DFT results

[LDA+U] Zr2TiGeO8 in Imm2, (010) surface, 9.9 Å film (remark: doubtful: it includes the strain energy of another functional's geometry): surface formation energy = 1.15 J/m2
[r2SCAN meta-GGA] FeCo₃Pd₂(101̄0) in #164, 9.0 Å thick film: surface formation energy = 1.85 J/m2
[r2SCAN meta-GGA] Mg4YCu2 in R-3m, (10-11) surface, 4.1 Å film: surface formation energy = 1.07 J/m2
[DFT (PBEsol)] HfAu₅(100) in #12, 8.8 Å thick film: surface formation energy = 1.26 J/m2
[DFT (PBEsol)] ZnAlAsSe(112̄0) in #160, 4.0 Å thick film: surface formation energy = 0.51 J/m2
[r2SCAN meta-GGA] CoCuSn2 in P-6m2, (11-20) surface, 10.0 Å film (remark: doubtful): surface formation energy = 1.01 J/m2
[DFT (PBEsol)] Ca₂Pt₂GaSn₃(010) in #8, 8.7 Å thick film: surface formation energy = 0.98 J/m2
[r2SCAN meta-GGA] Ga₃AlP₂Sb₂(112̄0) in #160, 4.1 Å thick film: surface formation energy = 0.46 J/m2
[optB88-vdW] SrMg4Ga2 in Cmmm, (100) surface, 9.0 Å film (remark: doubtful: it includes the strain energy of another functional's geometry): surface formation energy = 0.88 J/m2
[HSE06 hybrid DFT] Zr₂NiZn₃(101̄0) in #194, 13.2 Å thick film (remark: doubtful: it includes the strain energy of another functional's geometry): surface formation energy = 1.66 J/m2
[r2SCAN+rVV10] MoInO₄(010) in #65, 13.6 Å thick film: surface formation energy = 0.99 J/m2
[DFT-LDA] Y₃GeC(100) in #63, 3.7 Å thick film (remark: doubtful: it includes the strain energy of another functional's geometry): surface formation energy = 1.31 J/m2
[r2SCAN+SOC] rock-salt ThC in Fm-3m, (001) surface, 10.6 Å film: surface formation energy = 0.90 J/m2
[DFT (PBEsol)] La₂NTe(100) in #129, 9.4 Å thick film: surface formation energy = 0.72 J/m2
[WC] Cd2Zn2S3Te in R3m, (11-20) surface, 6.1 Å film (remark: doubtful: it includes the strain energy of another functional's geometry): surface formation energy = 0.36 J/m2
[r2SCAN meta-GGA] AcAt₃(0001) in #176, 4.9 Å thick film: surface formation energy = 0.10 J/m2
[PET-OMat-S (machine-learned potential)] TiMn₂Sb(110) in #225, 6.4 Å thick film: surface formation energy = 1.58 J/m2
[PET-OMat-S (machine-learned potential)] Y₂NiGe₆(010) in #38, 7.9 Å thick film: surface formation energy = 0.94 J/m2
[LDA+SOC] α-sodium monouranate(100), 14.2 Å thick film: surface formation energy = 0.64 J/m2
[DFT (PBEsol)] LaScNi₂Sn₂(101̄0) in #164, 11.5 Å thick film: surface formation energy = 1.72 J/m2
[HISS] Mn₄AlC₂As(112̄0) in #187, 7.3 Å thick film (remark: doubtful: it includes the strain energy of another functional's geometry): surface formation energy = 1.25 J/m2
[r2SCAN meta-GGA] Hf2FePtSb2 in I-42d, (110) surface, 6.6 Å film (remark: doubtful): surface formation energy = 1.60 J/m2
[SevenNet-l3i5 (machine-learned potential)] TiNbO4 in I41md, (110) surface, 7.1 Å film: surface formation energy = 0.79 J/m2
[MS-PBEl] Al₂GeTe(110) in #122, 6.3 Å thick film (remark: doubtful: it includes the strain energy of another functional's geometry): surface formation energy = 0.65 J/m2